- bare hexagonal La2O3(0001), Mo atom (bonded to 2 O and 2 Cl, and to O of the surface) of intact adsorbed MoO2Cl2, coverage 0.83 per nm²: r2SCAN ΔSCF on r2SCAN+rVV10 geometries (remark: not checked against measurements; less sure for a transition metal in a compound) initial-state effect on the Mo 3d5/2 XPS shift from Mo bound to 2 O and 2 Cl in the free MoO2Cl2 molecule -0.96 eV